{"compound": "(11-20)-oriented trigonal GaBaGeH surface", "space_group": "P3m1", "system": "thickness t = 6.5 Å", "method": "HISS+SOC", "theoretical smallest direct gap [eV]": 0.949}
{"compound": "triclinic Al3Au8La3", "space_group": "P-1", "system": "neutral Au vacancy (V_Au) (site 1 of 4), supercell of 28 atoms", "method": "PBEsol", "density of states within about 0.4 eV of the Fermi level [states/eV per atom]": 0.544}
{"compound": "monoclinic VTi2HfSe8", "space_group": "P2/m", "system": "atomically thin sheet, 2 layers thick", "method": "BEEF-vdW", "net magnetic moment [μB per atom]": 0.1}
{"compound": "(110)-oriented tetragonal LaCaS2 surface", "space_group": "P4/mmm", "system": "thickness t = 17.2 Å", "method": "HISS+SOC", "work function [eV]": 1.8}
{"compound": "Ni2Co6Fe", "system": "(001)-oriented film, thickness t ≈ 10 Å (ordered-cell indices), Pd substitution at the outermost Co sites", "method": "HSE06", "net magnetic moment [μB per atom]": 1.4}
{"compound": "MnFeNi2", "space_group": "P4/mmm", "system": "Co substituting for Ni, 1 in 16", "method": "optPBE-vdW", "density of states within about 0.4 eV of the Fermi level [states/eV per atom]": 1.099, "net spin moment of the cell [μB]": 0.000, "largest spin moment on one atom [μB]": 2.770}
{"compound": "rhombohedral GaCr3Mg2S8", "space_group": "R-3m", "system": "neutral Mg-on-Cr antisite defect (Mg_Cr), supercell of 28 atoms", "method": "LDA", "remark": "not the ground state", "net spin moment of the cell [μB]": 14, "largest spin moment on one atom [μB]": 2.805}
{"compound": "cubic NbCoSr2O6", "space_group": "Fm-3m", "system": "neutral Co-on-Nb antisite defect (Co_Nb), supercell of 40 atoms", "method": "OFR2", "theoretical gap between filled and empty levels [eV]": 0.000}